When a neutral vacancy on the nitrogen sublattice (VN) (site 2 of 4) in In3AlN4 (#7) (relative to the pure elements, supercell of 32 atoms) is calculated with PET-MAD-S 1.6 (machine-learned potential), the formation energy is 1.4 eV.